Computed values

According to r²SCAN+rVV10, SnAs2Te4 (R-3m) has a theoretical Eg^dir of 0.33 eV and a theoretical SOC-corrected band gap of 0.10 eV.

At the r²SCAN+rVV10 level, As1 I4 Tl1 (No. 15) shows a NN As–I separation of 2.76 angstrom and a NN Tl–I separation of 3.37 angstrom.

At the r²SCAN level, Ta2FeNi9 (P4/mmm) shows a maximum ρλ over the transport axes of 33.0 ×10⁻¹⁶ Ω m² and a degree of transport spin polarisation of -3 %.

At the r²SCAN level, YPd₈ intermetallic (No. 139) shows a maximum ρλ over the transport axes of 10.8 ×10⁻¹⁶ Ω m².

According to r²SCAN, Ba₂Pd₆InSn intermetallic (No. 12) has a total DOS at the Fermi energy calculated with SOC of 0.35 per eV per atom.

At the r²SCAN+rVV10 level, Ac2AsBr2 (R-3m) shows a theoretical band gap Eg of 0.00 eV.

At the r²SCAN level, CaPtGa₂ intermetallic (No. 63) shows an imaginary part of the interband dielectric function at 0.5 eV of 32, an imaginary part of the interband dielectric function at 0.75 eV of 31, an imaginary part of the interband dielectric function at 1 eV of 30, an imaginary part of the interband dielectric function at 1.25 eV of 22, an imaginary part of the interband dielectric function at 1.5 eV of 18 and an imaginary part of the interband dielectric function at 2 eV of 15.

According to r²SCAN, cobalt titanium sulfide (CoTi₂S₄) (No. 12) has a d ln M/d ln V of 1.37 and an inverse volume compressibility of 82.3 GPa.

According to r²SCAN+U+rVV10, α-VO(SO₄) has an average on-site plus induced spin moment μs per V of 1 μB.

At the r²SCAN level, Ti4AuIn3 (P4/mmm) shows an elastic constant C11 of 193 GPa, an elastic constant C12 of 57.3 GPa, an elastic constant C13 of 75.7 GPa, an elastic constant C33 of 175 GPa, an elastic constant C44 of 84.0 GPa and an elastic constant C66 of 43.7 GPa.

According to r²SCAN+U, H1 K1 Mn2 O9 P2 (No. 11) has a bulk/shear modulus ratio of 2.40, a longitudinal sound velocity of 6.27 km/s, a vt of 3.24 km/s, a vm of 3.63 km/s, a TD of 470 K and a κL,min of 1.3 W/m·K.

At the r²SCAN+rVV10 shifted to the HSE06 gap level, In4GaBr5 (I4/m) shows a theoretical absorption threshold measured from the band-gap energy of 0.01 eV, a direct optical absorption onset E_onset at 10 μm⁻¹ of 2.74 eV, an α_dir(589 nm) of 4.1 per μm and an ideal PCE at 0.5 μm absorber thickness (direct transitions only) of 24.7 %.

At the r²SCAN level, molybdenum nickel arsenide (MoNiAs₂) (No. 194) shows a ħω_p of 3.34 eV, a Fermi velocity vF (rms) of 4.46 ×10⁵ m/s, a ρλ of 20.2 ×10⁻¹⁶ Ω m², a minimum plasma energy ħω_p of 3.27 eV, an ωp,max of 3.49 eV and a resistivity–mean free path product along the best axis of 19.5 ×10⁻¹⁶ Ω m².

At the r²SCAN+rVV10 level, Br2 F1 Tm1 (No. 71) (remark: 4f levels left out) shows an energy above the ground-state hull of 35 meV/atom and a density ρ of 5.32 g/cm^3.

According to r²SCAN, lanthanum ruthenium rhodium phosphide (LaRuRhP₂) (No. 119) has a NN Rh–P separation of 2.33 angstrom, a NN Ru–P separation of 2.33 angstrom and a NN La–P separation of 3.23 angstrom.

At the r²SCAN+rVV10 level, As1 Ge1 I2 La4 (No. 10) shows a ħω_p (intraband, unscreened) of 2.84 eV, a smallest eigenvalue of the unscreened plasma frequency tensor of 1.78 eV, an energy of the lowest-lying plasmon of 11.80 eV, a fraction of incident sunlight absorbed by an opaque specimen of 60 %, a daylight transmittance of a 10 nm film of 60 % and a width of the hyperbolic region of 0.40 eV.

At the r²SCAN+rVV10 level, Ac4ThP5 (I4/m) shows a L* of 63, a redness (a*) of -1, a CIELAB b* of 4 and a CIELAB chroma C* of 4.

At the r²SCAN level, Fe1 La4 O1 S6 (No. 8) shows an elastic constant C46 of -2.6 GPa.

According to r²SCAN+rVV10, As2 Ba5 O1 Pt1 (No. 36) has a barium 5p occupation number per atom of 5.9, a band center ε_5p − E_VBM of occupied Ba states of -13.12 eV, a platinum 5d occupation number per atom of 9.6, a band center ε_5d − E_VBM of occupied Pt states of -2.22 eV, an arsenic 4s occupation number per atom of 1.8 and a band center ε_4s − E_VBM of occupied As states of -8.89 eV.

At the HSE level, Ag3Br2Cl4 (C2/m) shows a theoretical band gap Eg of 1.14 eV.

According to r²SCAN, W₂Rh₉Pt intermetallic (No. 123) has a density of states at the Fermi level of 0.79 per eV per atom.

According to r²SCAN, Y₅ScPd₆ intermetallic (No. 71) has a width of the hyperbolic region of 0.00 eV and an absorptive part ε2 of the interband dielectric function averaged from 800 to 2500 nm of 8.5.

At the r²SCAN level, Pd₄Pt intermetallic (No. 166) shows a total DOS at the Fermi energy calculated with SOC of 1.60 per eV per atom.

At the r²SCAN+U level, ZnNi2F6 (P42/mnm) shows an energy separation to the next valence band of the same spin of 0.02 eV.